InGaZnO4 with an amorphous structure, Ga atom (bonded to 5 O; to 4 O without the defect; 2.32 Å from the defect) at interstitial H (charge +1; as a hydroxyl; nearest metals Ga at 2.3 Å, Zn at 2.6 Å, In at 2.8 Å, In at 2.9 Å and In at 3.0 Å) / HSE06 on r2SCAN geometries (remark: such values missed their lab check; a learned potential made the glass; includes a lasting rearrangement of the glass) / quadrupole interaction constant C_Q of the ⁷¹Ga nucleus: -17.8 MHz